First-principles data

Q: What does PBEsol on r²SCAN geometries give for the I_1 stacking fault on (0001) in ZnO in P6₃mc (free-electron density of 2×10²⁰ /cm³) (remark: not checked against measurements)?
A: The fault energy is 25.6 mJ/m².

Task: estimate the LC-ωPBE-D3(BJ)/SMD//B3LYP-D4 result for aqueous Si-F bond hydrolysis in the fluorinated SiO₂ cluster model Si(OSiH₃)₃-F with NH₃ assistance (3 additional explicit H₂O, etchant at 1 mol L⁻¹, associative reaction path) (remark: this method missed its lab check; the change with temperature is unreliable).
Answer: log10 of the Eyring rate per bond in s⁻¹ (80 °C, 1 mol/L of etchant) 3.6

Q: What does HSE06 ΔSCF on r²SCAN+rVV10 geometries give for an N atom (in C7H14HfN3; bonded to 2 H, N and Hf; donating an H bond to N) of the adsorbed product of the step N-Hf(C5H5)(NMe2)2* + N2H4 → N-Hf(C5H5)(NMe2)(NHNH2)* + HNMe2 (earlier: HfCp(NMe2)3 binds at N-H and loses NMe2 as HNMe2) on β-Si₃N₄(0001) slab terminated by 6.0 NH₂ and 6.0 NH per square nanometer of surface (adsorbate coverage of 0.67 per nm²) (remark: its lab check passed, but had no case like this; the product may have lower forms)?
A: The core-level N 1s binding energy (from the vacuum level of the adsorbate-free surface, calibrated to one measured line) is 404.69 eV and the core-level N 1s binding-energy shift (relative to the substrate's own line) is 4.25 eV.

Q: What does PBEsol give for Y2Rh3Ge in R-3m (remark: not checked against measurements)?
A: The Fermi surface area summed over both spins is 23.6 Å⁻², the mean Fermi velocity is 5.03 ×10⁵ m/s and the density of states at the Fermi level is 0.575 states/(eV atom).

Q: What does harmonic transition-state theory on RPBE//rev-vdW-DF2 give for the reaction Ni(CH₃CH(CH₃)NC(CH₃)NC(CH₃)CH₃)* → Ni* + CH₃CH(CH₃)NC(CH₃)NC(CH₃)CH₃* on Al/Ni-terminated NiAl(110)?
A: The log10 of the forward rate constant in s⁻¹ (200 °C) is 4.5, the log10 of the forward rate constant in s⁻¹ (300 °C) is 6.0, the log10 of the forward rate constant in s⁻¹ (400 °C) is 7.0 and the log10 of the backward rate constant in s⁻¹ (300 °C, per site at unit coverages) is 8.4.

Task: estimate the PBE0-D3(BJ) result for gaseous Fe(dmae)2 (dmae: 2-dimethylaminoethoxo) (remark: a ground state's spin is unsure).
Answer: dipole moment 3.26 D, HOMO energy -5.03 eV, computed HOMO-LUMO gap 4.71 eV, zero-point energy 758.5 kJ/mol, standard entropy at 298 K 536 J/(mol K) and harmonic wavenumber of the strongest infrared band 1154 cm-1

Q: What does RPBE ΔSCF on r²SCAN+rVV10 geometries give for an I atom (bonded to 3 Ru of the surface; one of 3 alike) of reacted SiI4 (split into ISi (on O and Ru) and 3 × I (on Ru)) on (2×2)-O_hcp/Ru(0001) at θ_O = 0.25 (adsorbate coverage of 0.99 per nm²) (remark: not checked against measurements; other products may be lower)?
A: The core-level I 3d5/2 binding-energy shift (relative to I bonded to Si in gaseous SiI4, after adding the adsorbate-free surface's work function) is -1.64 eV.

Task: estimate the r²SCAN+rVV10 result for SrTiO₃ in its perovskite form ((111) epitaxial film at a biaxial misfit strain of 0%, R3c phase) (remark: not checked against measurements; its symmetry isn't settled).
Answer: effective coordination number of Ti 5.9, largest displacement of Ti from its ideal site 0.06 Å and largest displacement of O from its ideal site 0.11 Å

Q: What does r2SCAN give for a Ga atom (bonded to 5 O at 1.80 to 2.15 Å) in amorphous InGaZnO4 (cooled at 3 K/ps) (defect-free, quenched sample 2) (remark: such values missed their lab check; a learned potential made the glass)?
A: The quadrupole coupling C_Q of ⁷¹Ga is 13.5 MHz and the field-gradient asymmetry η is 0.43.

Q: What does RPBE on rescaled r²SCAN geometries give for a free-standing 1.89 nm thick (111) film of Al3Sc in Pm-3m (8 atomic layers, with 3.5 F atoms/nm² adsorbed in an ordered layer on the top face) (remark: this method missed its lab check on elements' work functions)?
A: The work function (mean of the top and bottom faces) is 4.23 eV.

Q: What does r²SCAN ΔSCF on r²SCAN+rVV10 geometries give for a Si atom (in a molecule with no bond to the surface; bonded to H and 3 N) of intact adsorbed SiH(NMe2)3 on amorphous SiO2 with 4.1 OH per nm² (coverage 0.69 per nm²) (remark: not checked against measurements; one small patch, and a learned potential made the glass; the surface is metastable, as it has a lower form)?
A: The core-level Si 2p3/2 binding-energy shift (relative to Si bonded to H and 3 N in gaseous SiH(NMe2)3) is 0.59 eV, the initial-state part of the Si 2p3/2 shift (relative to Si bonded to H and 3 N in gaseous SiH(NMe2)3) is 1.25 eV and the final-state (screening) part of the Si 2p3/2 shift (relative to Si bonded to H and 3 N in gaseous SiH(NMe2)3) is -0.66 eV.

Q: What does r²SCAN ΔSCF give for a Zn atom (with a share of the trapped electrons; neighbours O at 1.99, 2.04 and 2.05 Å; nearest metal Zn at 2.37 Å; 2.03 Å from the defect) at interstitial H (charge -1; as a hydroxyl; nearest metals Zn at 2.0 Å, Zn at 2.2 Å, Zn at 2.6 Å, In at 2.6 Å and Zn at 2.7 Å) in a-InZnO (In:Zn = 1:3) (remark: not checked against measurements; a learned potential made the glass; it may ionize in a larger cell; metals trap two of the electrons, and in HSE06 such forms are almost never as stable as charge +1; without the cell's charged background, about 0.2 eV higher per unit of positive charge)?
A: The core-level Zn 2p binding-energy shift (relative to its element's mean in the defect-free film) is -0.38 eV.

Task: estimate the LAK on r²SCAN geometries result for an O atom (bonded to 4 In at 2.15 to 2.23 Å) in a-InGaZnO (In:Ga:Zn = 10:1:1) (sample 1, generated by quenching, no defect introduced) (remark: such values missed their lab check; a learned potential made the glass; the sign means little, as η is near 1).
Answer: quadrupole coupling C_Q of ¹⁷O 1.70 MHz

Task: estimate the HSE06 on r²SCAN geometries result for a Zn atom (bonded to 4 O; 3.85 Å from the defect) at an O vacancy holding two H (charge +2; as one H on metal and a hydroxyl; the missing O was bonded to 1 In and 3 Zn; nearest metals Zn at 2.0 Å, Zn at 2.0 Å, In at 2.1 Å, Zn at 2.4 Å and Zn at 3.6 Å) in amorphous In-Ga-Zn oxide (In:Ga:Zn = 1:1:2) (remark: such values missed their lab check; a learned potential made the glass).
Answer: quadrupole coupling C_Q of ⁶⁷Zn 25.8 MHz

Task: estimate the r2SCAN result for a substitutional yttrium atom (Y_Mo) in Mo (remark: the same calculation in PBEsol missed its lab check).
Answer: isotropic principal value of the elastic dipole (positive if it expands the crystal) 13.0 eV

Task: estimate the HSE06 result for an O vacancy near the interface of SiO2 on the polar faces of GaN (3.6 Å into the amorphous SiO2 from interface 1, the Ga face, (0001), of GaN against SiO2, at a site bonded to 2 Si) (remark: one site in one model; shallow levels aren't counted; a nearby site is lower; a lower state of another sort isn't counted).
Answer: stable charge with the Fermi level at the VBM of GaN 2 e and stable charge with the Fermi level at the CBM of GaN 0.00 e